Q: What does r2SCAN+DMFT at 600 K with a fixed double counting, paramagnetic, with an assumed rate for phonons give for the Sc-Mn-Pd compound ScMn2Pd9 (P4/mmm, no. 123) (remark: sensitive to the assumed scattering)?
A: The S (DMFT, 600 K) is 13 μV K⁻¹.

Task: estimate the r2SCAN+DMFT at 600 K with a fixed double counting, paramagnetic, with an assumed rate for phonons result for the Ta-Fe-Ru-Ga compound TaFe2Ru9Ga6 (P-31m, no. 162) (double counting: fixed, bands: r2scan, kelvin: 600) (remark: sensitive to the assumed scattering).
Answer: S (DMFT, 600 K) 33 μV K⁻¹